DFT results

1. Ni2HfMg in Fm-3m, No. 225: DFT-r2SCAN nearest neighbours (Hf–Ni) 2.67 Å, nearest neighbours (Mg–Ni) 2.67 Å
2. Ga2AgCa8 in C2/m, No. 12: DFT-r2SCAN nearest neighbours (Ca–Ga) 3.05 Å, nearest neighbours (Ca–Ag) 3.18 Å
3. C17H12Br2N4O2S in P-1, No. 2: r²SCAN+rVV10 nearest neighbours (H–O) 1.03 Å, nearest neighbours (C–H) 1.08 Å, nearest neighbours (C–O) 1.22 Å, nearest neighbours (C–N) 1.31 Å, nearest neighbours (N–N) 1.36 Å, nearest neighbours (C–C) 1.38 Å
4. Al5PdRu4 in P4/mmm, No. 123: DFT-r2SCAN nearest neighbours (Ru–Al) 2.52 Å, nearest neighbours (Pd–Al) 2.67 Å